DFT results

Calculations on N substituting for S (site 1 of 4) in 6R-TaS2 (space group R3m) (1 in 16) with r2SCAN+D3(BJ) (remark: doubtful: the cells may differ in a second way, such as a distortion that only some of them made, so their differences needn't come from the stated change) yield an energy of substitution of 0.51 eV. With PBEsol, we obtain for Ge$_2$LaMnRh (space group I$\bar{4}$m2, #119) an electronic DOS in a window of about ±0.4 eV centered on the Fermi energy of 0.693 states/eV per atom and a largest local spin magnetic moment μ$_{spin}$ of 2.663 Bohr magnetons. Calculations on Hf$_4$N$_4$Sc(001) surface (space group I4/m, #87) (4.5 Å film) with PET-OMat-S (machine-learned potential) yield a specific surface energy of 1.40 J/m^2. With r2SCAN, we obtain for AlC$_2$RuZr$_4$(11$\bar{2}$0) surface (space group P$\bar{6}$m2, #187) (8.1 Å film) an electronic DOS in a window of about ±0.2 eV centered on the Fermi energy of 0.605 states/eV per atom.